| Crystal | Case | Method | Remark | Result |
|---|---|---|---|---|
| non-crystalline In-Ga oxide of metal composition In:Ga = 2:1 | O atom (bonded to 3 In and 1 Ga at 2.03 to 2.21 Å), melt-quench model no. 5, without defects | r²SCAN with semicore states | such values missed their lab check; a learned potential made the glass | electric quadrupole coupling constant C_Q of the O-17 nucleus -1.70 MHz |
| clean tetragonal SrTiO₃(001) with SrO as the outermost layer | etch step SF4(g) → F (on 2 Sr) + F (on 3 Sr and 1 Ti) + SF2 (on 2 O and 2 Sr), with the surface's Ti-O, Sr-O and Sr-O parted (SF4 breaking its S-F bond), simulation cell with a 1.21 nm² cross-section parallel to the surface | rev-vdW-DF2//r²SCAN+rVV10 | not checked against measurements; the path starts from an adduct; the saddle covers only a later part of the step; the saddle covers only part of the step | barrier height for the reverse reaction 1.93 eV |
| RhF₃ on Al/Rh-terminated RhAl(110) in the presence of preadsorbed carbon (7.9 × 10¹⁴ atoms/cm²) | 1.01 nm² of surface per periodic cell | rev-vdW-DF2 | the surface itself rearranges; a bond is so stretched that an adsorbate may be little more than its pieces; the layer rearranges into a lower form than its reference; an adsorbed state may be short-lived; may include a further rebuilding of the surface; the layer is metastable | shortest interfacial Rh–Al bond, adsorbate Rh to surface Al 2.57 Å; d_min(Rh_ads-Rh_surf) 2.70 Å; shortest interfacial F–Al bond, adsorbate F to surface Al 1.71 Å; d(Rh–F) in the adsorbate 2.34 Å |
| a-InGaZnO (In:Ga:Zn = 10:1:1) | 6 Zn atoms, melt-quench model no. 6, without defects | r²SCAN with semicore states | such values missed their lab check; a learned potential made the glass | mean absolute ⁶⁷Zn quadrupolar coupling constant C_Q over all sites 19.5 MHz; mean absolute ⁶⁷Zn quadrupolar coupling constant C_Q over the 4 sites coordinated by 4 O atoms 20.8 MHz |
| EtOH adsorbed on GaN(10-10), with one NH2 on each top Ga and one H on each top N | 1.01 intact molecules per nm² | rev-vdW-DF2//r²SCAN+rVV10 | not checked against measurements | adsorption energy (negative if bound) -0.63 eV |
| monoclinic ZrO₂ | Fe-on-Zr substitution, N↑ − N↓ equivalent to 5 μB at q = +1 and 4 μB at q = 0 | HSE06 | the spin is unsure; other motions may carry the capture; from an extrapolated curve; such barriers missed their lab check, and real ones can be far lower | Marcus activation energy for electron capture by the defect in charge state +1 2.28 eV |
| a-SnO₂:H_i | sample average | HSE06 + transition-state theory with r²SCAN prefactors | a learned potential made the glass; the activation energy is too high, to judge by measurements on In-Ga-Zn oxides | log10 diffusion coefficient (cm²/s) of the defect with charge +1 at T = 100 °C -18.6; log10 diffusion coefficient (cm²/s) of the defect with charge +1 at T = 200 °C -15.0; log10 diffusion coefficient (cm²/s) of the defect with charge +1 at T = 300 °C -12.7; log10 diffusion coefficient (cm²/s) of the defect with charge +1 at T = 400 °C -11.1 |
| C-type Y₂O₃ | pair made of a native O interstitial and a native O interstitial, charge -1, spin 1/2, about C1 symmetry, nucleus: O with 1 O at 1.46 Å and 3 Y at 2.29 to 2.40 Å, part of the defect, 4.46 Å from the atom with the most spin | PBEsol on HSE06 geometries | this charge is never the stable one | a_iso(¹⁷O) -1.34 MHz; electron–nuclear dipolar coupling constant T for ¹⁷O (A∥ = A_iso + 2T) -1.39 MHz; ¹⁷O nuclear quadrupole coupling e²Qq/h -17.6 MHz; Voronoi atomic spin population ρ 0.008 electrons |